monoclinic HfO₂ in P2₁/c, nickel at an interstitial site (Niᵢ), charge +2, atom: Hf with 7 O at 2.04 to 2.20 Å, 3.0 Å from the defect by r2SCAN ΔSCF (remark: such values missed their lab check, which had only other elements; the frozen core may make Hf's shifts 10 to 20% too large) -> ΔEB(Hf 4f) relative to the perfect crystal 0.61 eV, Hf 4f BE shift due to initial-state effects, relative to the perfect lattice 0.63 eV, final-state contribution to the Hf 4f core-level shift relative to the perfect crystal -0.02 eV
amorphous SiO₂ capped with amorphous HfO₂, Hf atom (bonded to 6 O at 1.92 to 2.28 Å; 2.9 Å from the defect's centre; 0.4 Å into the amorphous HfO2 from the interface) at interstitial H (charge +1; 2.1 Å into the amorphous SiO2 from the interface) in a stack by PBEsol ΔSCF on HSE06 geometries (remark: atoms' shifts narrowly missed their lab check; one small model of the interface; the frozen core made Hf's shifts 21% too large in test molecules) -> Hf 4f BE shift vs. the same atom without the defect 0.64 eV, initial-state term of ΔEB(Hf 4f) relative to the same atom in the defect-free model 0.65 eV, final-state relaxation contribution to the Hf 4f BE shift vs. the same atom with no defect -0.01 eV